{"compound": "coherent epitaxial Cu film on Rh(111)", "method": "r2SCAN+rVV10", "biaxial misfit strain relative to the film's own fcc (111) plane (tensile positive) [%]": 6.4}
{"compound": "isolated slab with 8 metal-atom layers built from bulk P42/nmc ZrO₂ in the (112) orientation", "system": "3.6 × 3.6 × 5.2 Å cell setting, +3% equibiaxial strain, adsorbate-free", "method": "r2SCAN+rVV10", "remark": "not checked against measurements; it may have no barrier to the lower form; only metastable", "vertical distance from cation layer 1 to cation layer 2, counted from the surface and averaged over the upper and lower faces [angstrom]": 1.379, "vertical distance from cation layer 2 to cation layer 3, counted from the surface and averaged over the upper and lower faces [angstrom]": 1.962, "vertical distance from cation layer 3 to cation layer 4, counted from the surface and averaged over the upper and lower faces [angstrom]": 1.670, "vertical distance from cation layer 4 to cation layer 5, counted from the surface and averaged over the upper and lower faces [angstrom]": 1.791}
{"compound": "O₃ on the TiN(111) surface with a full monolayer of O substituting for the next N layer", "system": "intact molecule, surface coverage 1.08 nm^-2", "method": "r2SCAN+rVV10", "remark": "an idealized termination; at best metastable, as a reacted form is lower in r2SCAN+rVV10; a bond of the surface opens", "deformation energy of the surface [eV]": 2.88, "distortion energy of the adsorbate, E_dist,ads [eV]": 1.56, "interaction energy of the deformed adsorbate and surface [eV]": -8.03, "nonlocal dispersion contribution to the adsorption energy [eV]": -0.05, "ΔZPE_ads [eV]": 0.04, "highest harmonic wavenumber of the adsorbate [cm⁻¹]": 934}
{"compound": "acetic acid adsorbed on amorphous SiO2 with 2.1 OSiMe3 and 2.1 OH per nm²", "system": "coverage 0.69 per nm², reacted: C3H7O2 (with CH3 from the surface, on Si)", "method": "HSE06-D3//r2SCAN+rVV10", "remark": "not checked against measurements; one small patch, and a learned potential made the glass; the surface is metastable, as it has a lower form; other products may be lower", "adsorption energy with surface reaction, referenced to the gas-phase molecule (exothermic negative) [eV]": -1.21}
{"compound": "gaseous PbCl⁻", "system": "triplet, anion of: lead monochloride", "method": "ωB97X-D3(BJ)", "Hirshfeld atomic charge of Pb [e]": -0.50, "Hirshfeld atomic charge of Cl [e]": -0.50, "integrated spin density on the Pb atom (Hirshfeld partitioning)": 1.91, "integrated spin density on the Cl atom (Hirshfeld partitioning)": 0.09}
{"compound": "S substituting for Si at the coincidence interface of B20 CoSi(001) with Ta-terminated WC-type TaN(0001)", "system": "1.54 nm² of interface per solute atom, surface cell ratio 8:21, relative rotation 0°, residual TaN strain -0.5% / -1.5%", "method": "RPBE", "remark": "not checked against measurements; an idealized interface, with no sites tried inside the TaN; the interface was relaxed in a higher electronic state", "segregation energy at the most stable site, relative to a substitutional site in bulk CoSi (negative = favorable segregation) [eV]": -1.68}
{"compound": "Y,Ta-codoped polar orthorhombic ZrO₂ (Pca2₁) with 3.12% Y and 3.12% Ta on the cation sites", "system": "stress-free, Zr₃₀YTaO₆₄ SQS supercell, one configuration", "method": "GGA-PBEsol", "remark": "not checked against measurements", "theoretical Eg (counting any defect levels) [eV]": 3.64}
{"compound": "diamond-cubic Ge", "space_group": "Fd-3m", "system": "interstitial C, at the measured lattice, charge 0, Cs symmetry, local vibrational mode: the 2nd highest of 3", "method": "HSE", "remark": "the ground state's spin is unsure", "vibrational wavenumber in the harmonic approximation using a cell with 64 sites and a single k point [cm⁻¹]": 778}
{"compound": "V_O–N complex near the a-SiO₂/a-InGaZnO₄ interface, model 2", "system": "distance from interface 1 into the amorphous SiO₂: 1.7 Å", "method": "r²SCAN", "remark": "one site in one model; shallow levels aren't counted", "stable charge state at the a-InGaZnO₄ VBM [e]": 2, "q at EF = E_CBM of amorphous InGaZnO₄ [e]": 0.00}
{"compound": "gas-phase reaction GeMe(NMe2)3 → Ge(NMe2)3 + Me", "method": "a collision-limit estimate on CCSD(T)//PBE0-D3(BJ)", "remark": "not checked against measurements", "common logarithm of an upper bound on the high-pressure-limit rate constant in s⁻¹ at 200 °C": -17.2, "common logarithm of an upper bound on the high-pressure-limit rate constant in s⁻¹ at 300 °C": -10.9, "common logarithm of an upper bound on the high-pressure-limit rate constant in s⁻¹ at 400 °C": -6.6}
{"compound": "vapor-phase conversion of TaF₅ and CH₃ into TaF₄ and CH₃F by an abstraction mechanism", "method": "ωB97X-D3(BJ)", "entropy of the doublet transition state relative to the separated reactants at 298 K and 1 bar [J/(mol K)]": -112.6, "zero-point energy of the doublet transition state relative to the separated reactants [kJ/mol]": 12.2}
{"compound": "SiMe3(NMe2) adsorbed on hydroxylated monoclinic HfO2(-111), with 2.3 terminal OH, 2.3 bridging OH and 2.3 H2O per nm²", "system": "intact molecule, surface coverage 0.76 nm^-2", "method": "r2SCAN+rVV10", "remark": "not checked against measurements", "E_slab+ads − E_slab − E_ads,free [eV]": -0.84}